First-principles data

coesite (SiO2) (C2/c), -1.6% uniaxial strain along [001] | BKS (force field) | elastic strain energy: 1.072 meV atom⁻¹ | uniaxial normal stress (compression negative): -1.851 GPa
Cu2ZnGeTe4 (I-42m), +1.12% shear strain between [001] and [100] | r2SCAN | elastic strain energy: 0.383 meV atom⁻¹ | shearing stress: 0.396 GPa
Cd5SeTe4 (I-4), +6.75% shear strain between [110] and [001] | bond-order (force field) | elastic strain energy: 9.756 meV atom⁻¹ | shearing stress: 1.412 GPa
CH3F2NOS (P-1), -1% biaxial strain in the (100) plane | r2SCAN+D4 | elastic strain energy: 0.121 meV atom⁻¹ | direction-averaged in-plane stress σip (positive for tension): -0.172 GPa
Cu2PtAg (No. 13), biaxial ε∥ = +1%, (001) plane | EAM (force field) | elastic strain energy: 1.877 meV atom⁻¹ | direction-averaged in-plane stress σip (positive for tension): 2.146 GPa
NiZr3O (No. 63), biaxial ε∥ = +1.5%, (010) plane | PBEsol | elastic strain energy: 6.209 meV atom⁻¹ | direction-averaged in-plane stress σip (positive for tension): 4.226 GPa
Al4PtRu3 (No. 166), biaxial ε∥ = +1.5%, (0001) plane | r2SCAN (remark: doubtful) | elastic strain energy: 7.867 meV atom⁻¹
AlIn3NAs3 (No. 156), biaxial ε∥ = -1.2%, (0001) plane | HSE06 | elastic strain energy: 3.052 meV atom⁻¹ | direction-averaged in-plane stress σip (positive for tension): -1.578 GPa
Pd3Cr (No. 139), (001) biaxial strain, ε∥ = -2.4%, ε⊥ = 0 | SevenNet-l3i5 (machine-learned potential) | elastic strain energy: 18.07 meV atom⁻¹ | direction-averaged in-plane stress σip (positive for tension): -8.673 GPa
MoCr6Nb (No. 123), sheared by +3.38% between the [100] and [001] axes | PET-OMat-S (machine-learned potential) | elastic strain energy: 3.603 meV atom⁻¹ | shearing stress: 2.623 GPa
C2N2S2Se (No. 62), biaxial ε∥ = +1.2%, (001) plane | MACE-MPA-0+D3(BJ) (machine-learned potential) | elastic strain energy: 0.469 meV atom⁻¹ | direction-averaged in-plane stress σip (positive for tension): 0.321 GPa
CoFePI, two-dimensional (2D) nanosheet, in-plane εxx = εyy = +1% | LDA (remark: doubtful) | elastic strain energy: 1.948 meV atom⁻¹ | mean normal membrane stress (tension positive): 1.034 N/m
Ru2SrO6 (No. 162), biaxial ε∥ = +1.5%, (11-20) plane | N12 | elastic strain energy: 2.136 meV atom⁻¹ | direction-averaged in-plane stress σip (positive for tension): 1.922 GPa
L12 SnNi3, biaxial ε∥ = +0.5%, (001) plane | SevenNet-l3i5 (machine-learned potential) | elastic strain energy: 0.369 meV atom⁻¹ | direction-averaged in-plane stress σip (positive for tension): 0.903 GPa
NbLi3S2Se2 (No. 35), (100) biaxial strain, ε∥ = +1.6%, ε⊥ = 0 | r2SCAN | elastic strain energy: 0.980 meV atom⁻¹ | direction-averaged in-plane stress σip (positive for tension): 0.417 GPa
Ag2PdSe (No. 63), biaxial ε∥ = -2.25%, (001) plane | PET-OMAD-S (machine-learned potential) | elastic strain energy: 7.115 meV atom⁻¹ | direction-averaged in-plane stress σip (positive for tension): -2.873 GPa
Zn3AuCd2 (No. 166), biaxial ε∥ = +1%, (0001) plane | r2SCAN (remark: doubtful) | elastic strain energy: 1.083 meV atom⁻¹
NiLaO3 (No. 74), biaxial ε∥ = -4.5%, (001) plane | PET-OMat-S (machine-learned potential) | elastic strain energy: 40.81 meV atom⁻¹ | direction-averaged in-plane stress σip (positive for tension): -13.41 GPa
InGa4P4Sb (Imm2), +2% biaxial strain in the (001) plane | PET-MAD-S 1.6+D3(BJ) (machine-learned potential) | elastic strain energy: 5.762 meV atom⁻¹ | direction-averaged in-plane stress σip (positive for tension): 2.007 GPa
MoWO6 (P4mm), -3% biaxial strain in the (001) plane | r2SCAN | elastic strain energy: 31.00 meV atom⁻¹ | direction-averaged in-plane stress σip (positive for tension): -10.89 GPa
HRhS2 (No. 31), (010) biaxial strain, ε∥ = +1.6%, ε⊥ = 0 | rev-vdW-DF2 | elastic strain energy: 4.729 meV atom⁻¹ | direction-averaged in-plane stress σip (positive for tension): 2.911 GPa
ordered LaAs0.5Sb0.375P0.125 (No. 139), +1.5% [001] uniaxial strain | PET-OMat-S+D3(BJ) (machine-learned potential) | elastic strain energy: 2.975 meV atom⁻¹ | uniaxial normal stress (compression negative): 2.054 GPa
BiSc8SbTe6 (No. 42), uniaxial ε_[010] = +2%, ε⊥ = 0 | SevenNet-0 (machine-learned potential) | elastic strain energy: 3.535 meV atom⁻¹ | uniaxial normal stress (compression negative): 2.134 GPa
ordered Cd0.25Hg0.25Zn0.5Te (No. 6), biaxial ε∥ = +2.4%, (001) plane | PBEsol | elastic strain energy: 8.066 meV atom⁻¹ | direction-averaged in-plane stress σip (positive for tension): 1.770 GPa
HfPd2In (P4/mmm), +1.5% uniaxial strain along [100], other dimensions held | PET-OMat-S (machine-learned potential) | elastic strain energy: 1.746 meV atom⁻¹ | uniaxial normal stress (compression negative): 1.978 GPa
Ti2PSb (P63/mmc), +1% uniaxial strain along [11-20] | PET-OMat-S (machine-learned potential) | elastic strain energy: 0.813 meV atom⁻¹ | uniaxial normal stress (compression negative): 1.403 GPa
C10H10O2S2 (No. 15), (010) biaxial strain, ε∥ = +1.5%, ε⊥ = 0 | r2SCAN+D3(BJ) | elastic strain energy: 0.493 meV atom⁻¹ | direction-averaged in-plane stress σip (positive for tension): 0.485 GPa
LaRhNiSnSb (P4/nmm), -1% biaxial strain in the (100) plane | PET-OMat-S (machine-learned potential) | elastic strain energy: 2.229 meV atom⁻¹ | direction-averaged in-plane stress σip (positive for tension): -1.729 GPa
AgNiTi4 (No. 123), biaxial ε∥ = +1%, (110) plane | EAM (force field) | elastic strain energy: 1.291 meV atom⁻¹ | direction-averaged in-plane stress σip (positive for tension): 1.219 GPa
K2PtBr6 (P4/mnc), +2.25% biaxial strain in the (001) plane | PBEsol | elastic strain energy: 1.263 meV atom⁻¹ | direction-averaged in-plane stress σip (positive for tension): 0.318 GPa
PdHf (No. 129), biaxial ε∥ = +3%, (110) plane | PET-OMat-S (machine-learned potential) | elastic strain energy: 22.47 meV atom⁻¹ | direction-averaged in-plane stress σip (positive for tension): 6.141 GPa
SnTiBa2O6 (No. 225), biaxial ε∥ = -2.25%, (001) plane | SevenNet-l3i5 (machine-learned potential) | elastic strain energy: 13.35 meV atom⁻¹ | direction-averaged in-plane stress σip (positive for tension): -7.157 GPa